Tl₂HgBr₄ (thallium mercury bromide) (C2/m), (110) facet, slab thickness = 8.4 Å by HSEsol => valence band maximum below the vacuum level 6.9 eV
Nb₂MoTe₆ (niobium molybdenum telluride) (C2/m) by HSE06+D3(BJ) (remark: doubtful) => density of states within about 0.2 eV of the Fermi energy 0.182 states/eV per atom
ordered BeZn₂Te₀.₅Se₂.₅ (Cm) by PBE0+SOC => theoretical band-gap energy 2.7 eV
CsAuF₆ (cesium hexafluoroaurate) (R3̄m), (112̄0) facet, slab thickness = 8.1 Å by HSE12 => theoretical band-gap energy 5.3 eV
ordered Ga₀.₇₅Al₀.₂₅As₀.₅Sb₀.₅ (P1), Ge substitutional on Ga (Ge_Ga) (site 2 of 3), substitution level 1/12 by DFT-r2SCAN => length of lattice vector a 4.197 Å, unit-cell parameter b 7.270 Å, c-axis lattice parameter 7.280 Å, average distance from the impurity site to the 4 nearest atoms 2.591 Å, change in average atomic volume 0.779 %
CsSnSe₃ (cesium tin selenide) (P1̄), (100) facet, slab thickness = 5.9 Å by DFT-PBEsol => surface energy per unit area 0.2 J/m^2
ZrRuCoGa (F-43m), (110) surface, 4.3 Å film by DFT-HSE06 => density of states within about 0.2 eV of the Fermi energy 0.437 states/eV per atom
Ta₄SiSe₈ (F4̄3m) by PET-MAD-S 1.6 (machine-learned potential) => K_0 74 GPa
ZnMoO₄ (zinc molybdate) (P2₁/c), (010) facet, slab thickness = 10.2 Å by r²SCAN+SOC (remark: doubtful: it includes the strain energy of another functional's geometry) => surface energy per unit area 0.3 J/m^2
Ba₃Al₂Ge₂ (barium aluminum germanide) (Immm), (100) facet, slab thickness = 8.6 Å by DFT-PBEsol => surface energy per unit area 0.8 J/m^2
MgPt₄PdSb (magnesium platinum palladium antimonide) (P4/mmm), neutral Pd-on-Sb antisite (Pd_Sb), 28-atom simulation cell by DFT-HSE06 => density of states within about 0.4 eV of the Fermi energy 0.525 states/eV per atom
TiMnRhGe (titanium manganese rhodium germanide), thin film exposing the (110) face, ~13 Å thick by DFT-PBEsol => length of lattice vector a 4.179 Å, unit-cell parameter b 5.910 Å, avg. NN distance r_NN 2.520 Å, separation of the outermost nuclei along the surface normal 10.73 Å